When Ag2LaMg in Amm2 is calculated with r²SCAN, the resistivity times mean free path along worst axis is 23.1 ×10⁻¹⁶ Ω m².
When Au2SbSe in R-3m is calculated with r²SCAN, the formation energy is -0.03 eV/atom.
When CaSe3Y2 in Immm is calculated with r²SCAN, the electrons per atom (filled shells, Y 4d) is 2.2, the electrons per atom (filled shells, Se 4p) is 4.9 and the band centre from the Fermi level (filled shells, Se 4p) is -5.03 eV.
When GaRh2W in P4/mmm is calculated with r²SCAN, the mean Bader basin volume (Rh) is 15.7 Å³, the mean Bader basin volume (W) is 14.0 Å³ and the mean Bader basin volume (Ga) is 10.8 Å³.
We ran r²SCAN on Sr2Pd4InGa3 in P-4m2 and found that its width of hyperbolic range is 0.00 eV and its mean interband ε2 from 800 to 2500 nm is 41.
We ran r2SCAN+U+rVV10 on HI3Ni in P-1 and found that its electrons per atom (filled shells, Ni 3d) is 8.4, its band centre from the valence band top (filled shells, Ni 3d) is -3.88 eV, its electrons per atom (filled shells, H 1s) is 0.7, its band centre from the valence band top (filled shells, H 1s) is -5.33 eV, its electrons per atom (filled shells, I 5p) is 5.3 and its band centre from the valence band top (filled shells, I 5p) is -2.12 eV.
We ran r2SCAN+rVV10 on C16H12FNO3 in P-1 and found that its volume is 9.4 Å³/atom.
We ran r²SCAN on Nb2NiRuSn2 in I-42d and found that its energy above hull is 0.0 meV/atom, its cohesive energy is 5.40 eV/atom, its density is 8.62 g/cm³ and its formation energy with spin-orbit coupling is -0.346 eV/atom.
We ran r²SCAN on YScNiRh in F-43m and found that its states at the Fermi level per eV per atom of its element (Y 4d) is 0.43, its states at the Fermi level per eV per atom of its element (Sc 3d) is 0.42, its states at the Fermi level per eV per atom of its element (Ni 3d) is 0.49 and its states at the Fermi level per eV per atom of its element (Rh 4d) is 0.43.
When Na3CoIn3O8 in R-3m is calculated with r2SCAN+U, the formation energy is -1.73 eV/atom.
We ran HSE on AuBr3Tl in Cmc21 and found that its calculated band gap is 0.00 eV.
When Au4Cu3Ti in Pmma is calculated with r²SCAN, the plasma frequency is 3.31 eV, the rms Fermi velocity is 3.52 ×10⁵ m/s, the resistivity times mean free path is 17.5 ×10⁻¹⁶ Ω m², the lowest plasma frequency is 2.94 eV, the highest plasma frequency is 3.69 eV and the resistivity times mean free path along best axis is 14.2 ×10⁻¹⁶ Ω m².
When BrCl2KMn in P4/mmm is calculated with r2SCAN+U+rVV10, the hole mass (in the ab plane) is 2.8 m_e and the hole mass (along c) is 1.1 m_e.
When Sr3Ir4In4 in I-43m is calculated with r²SCAN (remark: metallic, and in good metals electrons carry most of the heat), the bulk over shear modulus is 2.52, the longitudinal sound speed is 3.93 km/s, the transverse sound speed is 2.00 km/s, the mean sound speed is 2.24 km/s, the Debye temperature is 229 K and the minimum lattice thermal conductivity is 0.52 W/(m K).
When F2H3K3O8S2 in C2 is calculated with r²SCAN, the elastic constant (C11) is 41.4 GPa, the elastic constant (C12) is 21.4 GPa, the elastic constant (C13) is 12.7 GPa, the elastic constant (C22) is 40.1 GPa, the elastic constant (C23) is 17.7 GPa and the elastic constant (C33) is 33.5 GPa.
We ran r²SCAN on Ca2MgNiSr in P4/mmm and found that its site moments (Sr) is 0.13 μB and its site moments (Ni) is 0.24 μB.
We ran r²SCAN on Al3Ti5Zn in P63/mcm and found that its calculated band gap is 0.00 eV.
We ran r²SCAN on HfRh6Ti5 in Immm and found that its shear modulus is 65.2 GPa, its Young's modulus is 176 GPa, its Poisson ratio is 0.35, its density is 9.48 g/cm³, its hydrostatic bulk modulus is 199 GPa and its universal anisotropy index is 0.33.
We ran r²SCAN on B2FeRhRu4Sc2 in P4/mbm and found that its volume is 12.9 Å³/atom.
When Ag2HgSe4Si in I-42m is calculated with r2SCAN + SOC, the valence spin splitting is 1 meV, the valence spin splitting coefficient α is 0.07 eV Å, the conduction spin splitting is 0.00 meV and the conduction spin splitting coefficient α is 0.13 eV Å.
When Rh2ScTi in P4/mmm is calculated with r²SCAN, the wavelength (dip in reflectance) is 490 nm and the reflectance (dip in reflectance) is 41 %.
We ran r2SCAN+rVV10 on C8H8CdN6S2 in P21/c and found that its electron effective mass is 2.90 m_e.
When LaMnO6SnSr in P1 is calculated with HSE, the sizes of the largest moments within atomic spheres (Mn) is 3.33 μB.
When Fe2NiO12P3 in R-3c is calculated with r2SCAN+U, the mean Bader basin volume (Ni) is 10.2 Å³, the mean Bader basin volume (Fe) is 7.3 Å³, the mean Bader basin volume (P) is 2.8 Å³ and the mean Bader basin volume (O) is 14.9 Å³.
When Co2GeSc2 in Immm is calculated with r²SCAN, the formation energy is -0.46 eV/atom.
We ran r²SCAN on AgAu6Ca2 in P-3m1 and found that its mean Bader basin volume (Ca) is 14.0 Å³, its mean Bader basin volume (Ag) is 19.1 Å³ and its mean Bader basin volume (Au) is 23.3 Å³.
When Br6CdInK in P-31c is calculated with r2SCAN+rVV10, the electrons per atom (filled shells, In 5p) is 1.5, the electrons per atom (filled shells, Br 4p) is 5.5 and the band centre from the valence band top (filled shells, Br 4p) is -1.13 eV.
When Cr3O14P4 in P-1 is calculated with r2SCAN+U, the calculated band gap is 1.56 eV.
We ran r2SCAN+U on Cl10NaPu4 in I4/m and found that its plasma frequency is 0.34 eV, its rms Fermi velocity is 0.36 ×10⁵ m/s, its resistivity times mean free path is 165 ×10⁻¹⁶ Ω m² and its spin polarisation of current is 100 %.
We ran r2SCAN+rVV10 on Rb4Se10U3 in I4/mmm and found that its band centre from the Fermi level (filled shells, Se 4p) is -1.75 eV.
When Tb3Rh4Ge13 in Pm-3n is calculated with r²SCAN, the volume is 18.0 Å³/atom.
We ran r²SCAN on NbRu2Zn in P4/mmm and found that its nearest neighbours (Nb–Ru) is 2.66 Å and its nearest neighbours (Ru–Zn) is 2.66 Å.